Computed values

| Compound | Symmetry | Case | Functional | Remark | Result |
|---|---|---|---|---|---|
| Ru(0001)-(2×2) with 0.25 ML of O in hcp sites | - | surface Ru atom (bonded to 9 Ru, and to F of the adsorbate; 1.2 Å below the adsorbate-free surface's top heavy atom) beside intact adsorbed CF2, surface coverage 0.99 nm⁻² | r²SCAN+rVV10 | at best metastable, as a reacted form is lower | d_min(Ru–Ru) 2.55 Å; maximum bond distance r_max(Ru–Ru) 2.72 Å; bond length between surface Ru and adsorbate F 2.40 Å |
| SiC | P63mc | chlorine replacing carbon at the silicon-core 90° Shockley partial basal dislocation, 4H polytype, Burgers vector 1/3⟨1-100⟩, line along ⟨11-20⟩, glide plane (0001), core structure: glide set, with the double-period reconstruction, one defect per 12.3 Å of line | r²SCAN | - | d_NN(Cl) at the dislocation core, q = +3 2.30 Å; Löwdin charge on Cl at the dislocation core in charge state +3 0.03 e; distance r from the core center, most stable site, charge state +3 3.1 Å; excess Voronoi volume, in the undecorated dislocation core, of the lowest-energy site for defect charge +3 13.0 % |
| OH-terminated amorphous SiO2 (4.1 OH nm⁻²) | - | band of the Si-O stretch of OH bonded to Si (mixed with the bend of OH bonded to Si; the 3rd highest in wavenumber of 3 such; one mode per cell) at the reacting site after the step O-H* + O-Ru(C5H5)* → (O)2Ru* + CpH (earlier: RuCp2 binds at O-H and loses Cp as CpH), 1.5 nm² per periodic cell | rev-vdW-DF2 | one small patch, and a learned potential made the glass; the product may have lower forms | average length of the stretching bonds 1.629 Å |
| non-crystalline In-Zn oxide of metal composition In:Zn = 2:1 | - | H atom (of a hydroxyl; nearest O at 0.978 and 1.97 Å; its O has Zn at 2.13 Å (which has 5 O), In at 2.17 Å (6 O), In at 2.27 Å (6 O)) at interstitial H (charge +1; as a hydroxyl; nearest metals Zn at 2.4 Å, In at 2.5 Å, Zn at 2.5 Å, In at 2.9 Å and Zn at 3.1 Å) | LAK on r²SCAN geometries | such values missed their lab check, which had only other elements; a learned potential made the glass | ²H quadrupole coupling C_Q (eQV_zz/h) 0.258 MHz; EFG tensor asymmetry 0.05 |
| β-Si3N4 | P63/m | lead substitutional on silicon, charge -1, spin 1/2, about Cs symmetry, nucleus: Si with 4 N at 1.65 to 1.76 Å, 3.04 Å from the atom with the most spin, mean of 2 alike | DD-PBE0 on HSE06 geometries | this charge is never the stable one | N↑ − N↓ in the atom's Voronoi cell 0.003 electrons |
| cubic Y2O3 | Ia-3 | cobalt substitutional on yttrium, Y site type: 6 × O at mean 2.28 Å, spin polarization 3 μB at q = -1 and 2 μB at q = -2, metastable minimum used for q = -1 | r²SCAN | one vibration describes it poorly; from an extrapolated curve; such values missed their lab check | electron–phonon coupling strength (Huang–Rhys factor) in charge state -2, from the geometry of charge state -1 66 |
| Mn incorporated on the Si sublattice where Si-terminated CoSi2(111) meets Ru(0001) in a coincidence lattice | - | interfacial solute density of one atom per 0.86 nm², 7:13 surface cells in coincidence at 5.2°, ruthenium layer strained by 2% and 2% | RPBE | not checked against measurements; an idealized interface, with no sites tried inside the Ru | minimum segregation energy over all sites, relative to a substitutional site in bulk CoSi2 (negative if bound) -0.08 eV |
| Mo2C | Pbcn | B trapped at a vacancy of Mo, B next to 1 C and 4 Mo, including the vacancy's formation, B taken from α-rhombohedral B, removed Mo referred to the pure element | r²SCAN+rVV10 on rescaled r²SCAN geometries | not checked against measurements | E_sol (no ZPE) 2.46 eV |
| a bilayer of α-In2Se3-type In2Te3 (fourfold side down) on α-In2Se3-type In2Te3 (fourfold side up) sliding from AcBbA BaAcB to AcBbA CbBaC stacking | - | sites lettered from the bottom, anions in capitals | rev-vdW-DF2 | not checked against measurements; rough, as the fitted sliding curve is poor; sensitive to the choice of valence shells | peak interlayer shear stress (out of AcBbA CbBaC stacking) 405 MPa |
| ZrSiO4 | I41/amd | oxygen vacancy next to the zirconium vacancy, charge 0, atom: O with 1 O at 1.49 Å and 1 Si at 1.70 Å, 1.9 Å from the defect | r²SCAN ΔSCF | such values missed their lab check; less sure, as charge may have moved towards the hole | O 1s core-level shift (CLS) referenced to the ideal bulk crystal 1.90 eV; final-state relaxation contribution to the O 1s BE shift from the perfect-lattice value -0.11 eV |
| Si2N2O | Cmc21 | Cu on Si's site, net spin 1 μB at charge -2 and 0 μB at charge -3 | HISS | this method missed its lab check | E(2−/3−) - E_VBM 6.21 eV; E_CBM - E(2−/3−) 1.22 eV |
| splitting of surface-bound (CH3)3CNH2 into surface-bound CH3C(CH2)(CH3)NH2 and one hydrogen adatom on iridium (111) precovered with methylcyclopentadienyl at an areal density of 1.9 nm⁻² | - | slab cell with a surface area of 1.61 nm² | harmonic transition-state theory on r²SCAN+rVV10//rev-vdW-DF2 | the same calculation in rev-vdW-DF2 missed its lab check on clean surfaces' barriers; any barrier to entering the layer is left out; may be too fast, as any rise to the separated fragments isn't counted | decadic logarithm of the reactive sticking coefficient at 300 °C in the absence of blocking by the layer 0.0 |
| diffusion of the Si vacancy along the (211) twin boundary in C11b WSi2 | - | - | GGA-PBEsol | not checked against measurements | defect segregation energy with respect to bulk WSi2 (negative = bound) -0.62 eV |
| reaction Mo(N(CH3)2)3* → Mo(N(CH3)2)2* + N(CH3)2* on Mo/Si-terminated tetragonal MoSi2(110) | - | - | rev-vdW-DF2 | this method missed its lab check | barrier height from the adsorbed reactant to the transition state 0.87 eV |
| bare monoclinic ZrO2(-111) | - | C atom (in C12H10Co2O6; bonded to H, C and 2 Co) of reacted dicobalt hexacarbonyl tert-butylacetylene (rearranged), coverage 0.75 per nm² | r²SCAN ΔSCF on r²SCAN+rVV10 geometries | not checked against measurements; other products may be lower | core-level C 1s binding-energy shift (relative to C bonded to H, C and 2 Co in gaseous CCTBA) -0.32 eV; initial-state part of the C 1s shift (relative to C bonded to H, C and 2 Co in gaseous CCTBA) 0.81 eV; final-state (screening) part of the C 1s shift (relative to C bonded to H, C and 2 Co in gaseous CCTBA) -1.13 eV |
| amorphous In-Ga-Zn oxide (In:Ga:Zn = 1:3:6) | - | Ga atom (with a share of the trapped electrons; neighbours O at 1.86, 1.90 and 1.98 Å; nearest metal Ga at 2.43 Å; 1.47 Å from the defect) at an O vacancy (charge 0; the missing O was bonded to 2 Ga and 1 Zn; nearest metals Ga at 1.5 Å, Ga at 1.6 Å, Zn at 2.4 Å, Ga at 3.3 Å and Zn at 3.5 Å) | LAK on r²SCAN geometries | such values missed their lab check; a learned potential made the glass | ⁷¹Ga QCC (C_Q) -22.5 MHz; EFG tensor asymmetry 0.72 |
| an O vacancy with 2 N in place of 2 O beside it near the interface of orthorhombic Hf0.5Zr0.5O2(100) on amorphous SiO2 | - | 0.3 Å into the orthorhombic Hf0.5Zr0.5O2 from interface 1 | HISS | one site in one model; one charge is only metastable; the defect moves or rebonds away from this site; includes a wider rearrangement of the stack; the same calculation in HSE06 missed its lab check | ε(0/-1) − E_VBM (orthorhombic Hf0.5Zr0.5O2) 7.76 eV |
| the aqueous cleavage of the Mo-O bond of MoO2(OH)-OMoO2OH (a cluster model of MoO3) by OH⁻ | - | 4 further explicit waters, etchant at 1 mol/L, hydrolysis | LC-ωPBE-D3(BJ)/SMD//B3LYP-D4 | this method missed its lab check; the metal has fewer neighbors than in many solids, so may react far more easily than its film; the metal may hold too few waters; ωB97M-V's barriers on metals are below measured ones; forms with a further bridge, which can be much lower, were left out | Δ‡G at 25 °C (greatest increase from the reactants or any preceding local minimum) 43.0 kJ/mol; log₁₀(k_TST/s⁻¹) per bond (25 °C, [etchant] = 1 M) 5.3 |
| NbC (niobium carbide) | Fm-3m | diffusion of interstitial sodium | RPBE on r²SCAN geometries | not checked against measurements; the ideal crystal is unstable in this method | ΔE (true interstitial − most stable form, on a host atom's site) 0.91 eV |
| an interstitial O2 molecule in amorphous In-Ga-Zn oxide (In:Ga:Zn = 1:4:1) | - | at a site beside a void where it rests at charge 0 as a triplet O2 molecule, with O bonded to no metal, and O bonded to In at 2.50 Å, Fermi level at the conduction band minimum, against O2 gas | r²SCAN | a learned potential made the glass; not checked against measurements, and a related check on crystals missed; without dispersion; one site in one model | energy of formation for charge state 0 1.00 eV; energy of formation for charge state -1 0.28 eV; energy of formation for charge state -2 -0.26 eV |
| reactant complex of the gas-phase oxidative addition Rh(acac) + Cl2 → Rh(acac)Cl2 | - | triplet; acac: acetylacetonate | PW6B95-D3(BJ)//ωB97X-D3(BJ) | not checked against measurements; a ground state's spin is unsure | enthalpy relative to the separated reactants at 298 K -73.5 kJ/mol |
| ordered In0.25Al0.75P | P-43m | vanadium substitutional on indium, ordered alloy | HSE | this method missed its lab check | highest stable charge state 0.00 e; lowest stable charge state -1 e |
| (CH3)2NNH2(ads) → CH3N(CH2)NH2(ads) + H(ads) on Rh(111) with 1.3 nm⁻² of preadsorbed hexafluoroacetylacetonate | - | 1.57 nm² cell, hfac: hexafluoroacetylacetonate | RPBE//rev-vdW-DF2 | - | barrier height from the adsorbed reactant to the transition state 0.99 eV |
| GaN (gallium nitride) | - | interstitial silver, charge +2, spin 1/2, about Cs symmetry, nucleus: N with 3 Ga at 1.90 to 2.01 Å and 1 Ag at 2.07 Å, with the most spin | HSE | - | l = 1 component of the spin population in the atom's PAW sphere 0.419 electrons |